We ran r²SCAN on a gallium atom occupying a hafnium lattice site adjacent to the oxygen vacancy in ordered Hf₀.₅Zr₀.₅O₂ in Pc (at an O site coordinated by 2 Hf and 1 Zr (mean distance 2.11 Å), magnetic moment 0 μB in charge state +1 and 1 μB in charge state 0, metastable configuration in charge state +1) (remark: one charge is never the lowest (negative U); such values missed their lab check) and found that its relaxation energy (charge +1, from the geometry of charge 0) is 1.37 eV, its Huang Rhys factor (charge +1, from the geometry of charge 0) is 43, its effective phonon energy (charge +1, along the +1/0 configuration coordinate) is 27 meV, its relaxation energy (charge 0, from the geometry of charge +1) is 1.08 eV, its Huang Rhys factor (charge 0, from the geometry of charge +1) is 36 and its effective phonon energy (charge 0, along the +1/0 configuration coordinate) is 24 meV.